Computed values

r2SCAN+rVV10 run on C8H28Cl8N4O2Sn in P-1 finished: d_NN(H–O) = 0.97 Å, d_NN(N–H) = 1.03 Å, d_NN(H–C) = 1.09 Å, d_NN(H–Cl) = 2.07 Å, d_NN(Sn–Cl) = 2.45 Å
r2SCAN+rVV10 run on KNbS4 in C2/c finished: nearest-neighbour spacing d(S–S) = 2.06 Å, d_NN(Nb–S) = 2.39 Å, d_NN(K–S) = 3.17 Å
DFT (r2SCAN) run on Hf4InAlC2 in P-6m2 finished: d_NN(Hf–C) = 2.25 Å, d_NN(Hf–Al) = 3.00 Å, d_NN(Hf–In) = 3.13 Å
r2SCAN+U+rVV10 run on RbBa2CrBr8 in P2/m finished: d_NN(Cr–Br) = 2.51 Å, d_NN(Ba–Br) = 3.10 Å, d_NN(Rb–Br) = 3.67 Å
DFT (r2SCAN) run on GdCuOTe in P4/nmm finished: d_NN(Gd–O) = 2.30 Å, d_NN(Cu–Te) = 2.65 Å
r2SCAN+rVV10 run on Rb5SmO4 in Pmmn finished: d_NN(Sm–O) = 2.22 Å, d_NN(Rb–O) = 2.78 Å
r2SCAN+rVV10 run on BaZrSe3 in Pnma finished: d_NN(Zr–Se) = 2.66 Å, d_NN(Ba–Se) = 3.26 Å
DFT (r2SCAN) run on La2Au5Ge3 in Ibam finished: d_NN(Au–Ge) = 2.47 Å, d_NN(La–Au) = 3.39 Å
DFT (r2SCAN) run on LaNi2Rh in R-3m finished: d_NN(Ni–Rh) = 2.46 Å, d_NN(La–Ni) = 2.66 Å
DFT (r2SCAN) run on SrCaSnN in Cmcm finished: d_NN(Ca–N) = 2.44 Å, d_NN(Sr–N) = 2.54 Å, nearest-neighbour spacing d(Sn–Sn) = 2.99 Å
DFT (r2SCAN) run on type-II clathrate Si finished: nearest-neighbour spacing d(Si–Si) = 2.34 Å
DFT (r2SCAN) run on Y3MnFe8 in R3m finished: nearest-neighbour spacing d(Fe–Fe) = 2.51 Å, d_NN(Mn–Fe) = 2.85 Å, d_NN(Y–Fe) = 2.86 Å
DFT (r2SCAN) run on V4W5Mo in P4/mmm finished: d_NN(V–W) = 2.66 Å, d_NN(W–Mo) = 2.70 Å
DFT (r2SCAN) run on CoRh5Ir6 in Immm finished: d_NN(Rh–Ir) = 2.66 Å, d_NN(Co–Ir) = 2.67 Å, nearest-neighbour spacing d(Rh–Rh) = 2.69 Å
r2SCAN+rVV10 run on C19H12ClF3O3 in P-1 finished: d_NN(H–O) = 1.02 Å, d_NN(C–H) = 1.07 Å, nearest-neighbour spacing d(C–C) = 1.20 Å, d_NN(C–O) = 1.26 Å, d_NN(C–F) = 1.34 Å, d_NN(C–Cl) = 1.74 Å
r2SCAN+rVV10 run on ZnBeTe2 in R3m finished: d_NN(Be–Te) = 2.44 Å, d_NN(Zn–Te) = 2.59 Å